DFT results

Q: What does DFT-r2SCAN give for CsCl-type IrAl(110) with a thin melt-quenched TiN cap (layer of 43 atoms per nm², mean of 2 samples, 101 Å² surface cell) (remark: a learned potential made the layer)?
A: The mean length of the Al–N bonds joining the added atoms to the substrate is 2.19 Å, the mean length of the Al–Ti bonds joining the added atoms to the substrate is 3.07 Å and the mean length of the Ir–Ti bonds joining the added atoms to the substrate is 2.84 Å.

Task: estimate the DFT-r2SCAN result for RhAl(110) (CsCl structure type) with a single N atom adsorbed per surface supercell (100 Å² surface cell).
Answer: mean length of the Al–N bonds joining the added atoms to the substrate 1.82 Å and mean length of the Rh–N bonds joining the added atoms to the substrate 2.23 Å